Computed values

HSE06 gives a neutral Ru-on-Pd antisite (5-fold site) in La2Pd3RuGe4 [P-4m2] (30-atom cell) a D(E) averaged from about 0.4 eV below to about 0.4 eV above EF of 0.381 states/eV per atom.
r2SCAN gives a Pb atom occupying a Bi lattice site in Bi2RuSc3Y3 [P31m] (site fraction 1/6) (remark: doubtful: the average over energy may be far from the value at the Fermi level itself, and can even change the other way) a D(E) averaged from about 0.4 eV below to about 0.4 eV above EF of 0.850 states/eV per atom.
HSE06 gives the neutral Au self-interstitial in AuLa4Pt3 [Pmm2] (32-site supercell) a D(E) averaged from about 0.4 eV below to about 0.4 eV above EF of 0.605 states/eV per atom.
BEEF-vdW gives Co2Fe5Mn [I4/mmm] a D(E) averaged from about 0.4 eV below to about 0.4 eV above EF of 0.872 states/eV per atom, a spin polarization near the Fermi level of 9.69 % and a largest single-site spin moment (m_max) of 2.544 Bohr magnetons.
PBEsol predicts that a Sb atom occupying an Ir lattice site in Ir2O7Y2 [Fd-3m] (site fraction 1/8) has a D(E) averaged from about 0.4 eV below to about 0.4 eV above EF of 0.372 states/eV per atom.
HSE06 gives a neutral vacant Mo site in Mo4YZr [F-43m] (24-site supercell) a D(E) averaged from about 0.4 eV below to about 0.4 eV above EF of 0.777 states/eV per atom.
HISS predicts that As substituting for Sb (site 1 of 2) in Sc8SnSb5 [I-4] (1 in 10) has a D(E) averaged from about 0.4 eV below to about 0.4 eV above EF of 0.790 states/eV per atom.
mBEEF gives O5RuW [Pmma] a D(E) averaged from about 0.4 eV below to about 0.4 eV above EF of 0.247 states/eV per atom.
rVV10 predicts that Hf4S4SeTe3 [P3m1] has a D(E) averaged from about 0.4 eV below to about 0.4 eV above EF of 0.271 states/eV per atom.
HSE06 gives a Cl atom occupying an O lattice site (next to 2 Ir and 1 Ru) in IrO4Ru [Cmmm] (site fraction 1/16) a D(E) averaged from about 0.4 eV below to about 0.4 eV above EF of 0.305 states/eV per atom.
HSE06 gives a Cd atom occupying a Ca lattice site in AuCa2Pd [P4/mmm] (site fraction 1/16) a D(E) averaged from about 0.4 eV below to about 0.4 eV above EF of 0.352 states/eV per atom.
PBEsol gives YRuZn4 [F-43m] a D(E) averaged from about 0.4 eV below to about 0.4 eV above EF of 0.550 states/eV per atom.